Compound, Space group, System, Functional, Remark, Result
Sn2Ba3O5S2, "P4/mmm, #123", -, r²SCAN+rVV10, -, rigidity modulus 53 GPa; E-modulus 133 GPa
CaRb4O3, "Cc, #9", temperature: 300, Boltzmann equation in the hybrid HSE06, -, mean ratio of phonon linewidth to phonon frequency at 300 K from the Boltzmann equation with HSE06 force constants 15.19 %
AlCdGe3Si3AsS(10-14) slab, "R3m, #160", -, r²SCAN, may be polar, surface energy 1.07 J/m2
Sn6GeAs7, "R-3, #148", spin-orbit: if heavy, "Eliashberg theory (on r²SCAN's linear response, with PBEsol's spin-orbit correction)", -, "T_c (isotropic Migdal–Eliashberg) 3.7 K; T_c (anisotropic Eliashberg, r2SCAN, any SOC correction included) 3.7 K; electron-phonon coupling constant 0.74; logarithmic average phonon frequency ω_log in r2SCAN, including any spin-orbit correction 11.1 meV; electronic heat capacity coefficient calculated with r2SCAN, after any correction for spin-orbit interaction 17.56 mJ/(mol K²); defect-free London length λ_L calculated with r2SCAN, including the spin-orbit correction if any 34 nm"
Cu3O4, P21/c, -, r²SCAN+U, -, enthalpy of formation -0.62 eV/atom
LiGeTe2, "P-1, #2", -, r²SCAN, -, rigidity modulus 11 GPa; E-modulus 29 GPa
AlInAg2Te4, "I-4, #82", -, r²SCAN, -, atomic volume 32.4 Å³/atom
GeTe3O8, "Ia-3, #206", -, r²SCAN, -, atomic volume 13.5 Å³/atom